Computed values

crystal & space group & case & observed & method & remark & result \\
\hline
Ba24LaO25 & I4/m & - & - & SCAN & - & net moment 0.00 μB per atom \\
SnHf$_3$O$_8$ & No. 65 & - & - & r2SCAN & - & density 8.69 g/cm³; energy above competing phases 49 meV/atom; cohesive energy 7.04 eV/atom \\
GaN & Pm-3n & (211) surface & - & r2SCAN & - & surface energy 1.30 J/m² \\
Ho$_2$S$_3$ & No. 167 & - & Ho2S3 (monoclinic, P21/m): band gap 2.58 eV & HSE06 & 4f levels left out & calculated least direct gap 3.71 eV \\
BiSbClF$_7$ & No. 2 & - & - & HSEsol & - & volume 22.0 Å³ per atom \\
AcSr$_4$AsSe$_4$ & No. 11 & - & - & r2SCAN+rVV10 & - & shear modulus 32 GPa; Young's modulus 80 GPa \\
corundum-type Ta$_2$Mg$_4$O$_9$ & No. 165 & neutral tantalum vacancy & - & r2SCAN & - & change of the net moment by a vacancy 1 μB \\
B$_{14}$O(02$\bar{2}$1) surface & No. 160 & - & - & r2SCAN & may be polar & surface energy 1.62 J/m² \\
Ga$_2$InZnAsS$_4$ & No. 1 & - & - & r2SCAN+rVV10 & - & net moment 0.00 μB per atom \\
Ti$_3$Sc$_2$B$_2$C$_4$(11$\bar{2}$2) surface & No. 194 & - & - & r2SCAN & - & work function 3.22 eV \\
CuZn2AlS4 & P-42m & - & - & HSE06 & - & net moment 0.00 μB per atom \\
InCuBaS$_3$ & No. 63 & neutral copper vacancy & - & r2SCAN & - & change of the net moment by a vacancy 0.92 μB \\